Simulation summary

Formula	Symmetry	System	lab value	Functional	Remark	Result
Ir7Cu	Fm-3m	-	-	TM	-	density of states within about 0.4 eV of the Fermi energy 1.201 states/eV per atom
ordered In0.25Al0.75As	I2_12_12_1	As_In^{0} center, 32-atom cell, from the pure elements	-	r2SCAN	-	formation enthalpy 2.11 eV
ZnO	Pnma	(001) surface, 10.4 Å film	bulk ZnO (P63mc): band gap 3.37 eV (300 K)	PBEsol	-	calculated Eg 1.03 eV
ZrTa2	P63/mmc	-	-	PBEsol	without LO-TO splitting	ω_max(Γ) 221 cm^-1
β-CdC2O4	-	P_C center, 1 in 8	-	PET-OMat-S+D3(BJ) (machine-learned potential)	-	substitution energy E_sub -0.55 eV
Ba3IrO7	P4/mbm	(100) surface, 11.6 Å film	-	PBEsol	-	net magnetic moment μ 0.09 μ_B/atom
TiPt4S3Se7	P3m1	Se_S^{0} center (site 3 of 3), 45-atom cell, from the pure elements	-	MACE-MPA-0 (machine-learned potential)	doubtful: it includes the strain energy of another functional's geometry	formation enthalpy -0.12 eV
TaSn	-	thin film exposing the (001) face, about 11 Å thick	-	LDA	-	calculated Eg 0.00 eV
PtPd3Te5Se3	P1	-	-	OFR2	-	density of states within about 0.4 eV of the Fermi energy 0.439 states/eV per atom
LiScPb2O6	R3	In_Pb center (site 1 of 2), 7.14% In	-	r2SCAN	-	total magnetization of the cell 1 μB; maximum atom-resolved spin moment 0.161 μB
Sr2Ir2GaGe	P4mm	Zn substituting for Ge, 1 in 4	-	PBEsol	-	density of states within about 0.4 eV of the Fermi energy 0.438 states/eV per atom
SiBiTe3	-	Si_Bi^{0} center in a sheet, 30-atom cell, from the pure elements	-	optB86b-vdW	doubtful: it includes the strain energy of another functional's geometry	formation enthalpy 1.34 eV
Ta3AlB8	P6/mmm	-	-	r²SCAN+D3(BJ)-ATM	-	density of states within about 0.4 eV of the Fermi energy 0.232 states/eV per atom
SrNi2Si2N	I4/mmm	-	-	PET-OMat-S (machine-learned potential)	without LO-TO splitting	ω_max(Γ) 939 cm^-1
Co4Ni	I4/m	-	-	LDA	-	net magnetic moment μ 1.39 μ_B/atom
NaLiMnI4	I-4	-	-	PBEsol	-	net magnetic moment μ 0.71 μ_B/atom
VRh6Ga	P4/mmm	Ir_Rh center (next to 8 Rh and 4 V), 1 in 24	-	LDA	-	density of states within about 0.4 eV of the Fermi energy 0.918 states/eV per atom
Mg2Cd3Te5	R3m	(11-20) surface, 9.2 Å film	-	PBEsol	-	E_surf 0.30 J m-2
CdZnO2	Cm	neutral Cd vacancy (site 2 of 4), 32-atom cell, from the pure elements	-	BEEF-vdW	doubtful: it includes the strain energy of another functional's geometry	formation enthalpy 4.14 eV
Na5PO4Te	P4/nmm	-	-	HSE06	-	lattice parameter a 7.273 Å; c-axis lattice parameter 7.918 Å; mass density 2.677 g/cm3; mean nearest-neighbor separation 2.021 Å; average distance d_avg from P to the 4 nearest atoms 1.546 Å
Ta4Nb3	C2/m	-	-	r2SCAN	-	calculated Eg 0.00 eV
CoZnSn	Ama2	-	-	TM	doubtful: it includes the strain energy of another functional's geometry	E_form -0.07 eV/atom
Hf5TiRh4	P4/mmm	-	-	r²SCAN+SOC	doubtful: it includes the strain energy of another functional's geometry	E_form -0.73 eV/atom
AgCu6	Immm	(010) surface, 5.2 Å film	-	HSE06	-	work function 4.25 eV
ZrPtGe	Pnma	(001) surface, 15.3 Å film	-	r²SCAN+SOC	-	work function 4.06 eV
Ti6Ir7Al16	Fm-3m	Ga substituting for Al (13-fold site), 1 in 16	-	r²SCAN+D3(BJ)-ATM+SOC	-	substitution energy E_sub 0.66 eV
HgZn4S4Se	R3m	Cd_Hg center, 1 in 4	-	r2SCAN	-	lattice parameter a 3.907 Å; c-axis lattice parameter 48.43 Å; mean distance between the dopant and its 4 nearest neighbours 2.526 Å; relative change in mean atomic volume -0.116 %
GdVO4	I41/amd	-	-	HSE06	-	maximum atom-resolved spin moment 6.941 μB
SnGe5	P2_1/m	(010) surface, 6.2 Å film, hydrogen-capped	-	HSE06	-	calculated Eg 1.75 eV
LiMgBN2	I-4m2	(100) surface, 15.1 Å film	-	HSE06	-	E_surf 0.72 J m-2
Ni2AuCu	I-4m2	-	-	EAM (force field)	without LO-TO splitting	ω_max(Γ) 243 cm^-1
A15 Mo3Pt	Pm-3n	Ni substituting for Pt, 1 in 8	-	r2SCAN	-	lattice parameter a 4.970 Å; mean distance between the dopant and its 12 nearest neighbours 2.722 Å; relative change in mean atomic volume -0.877 %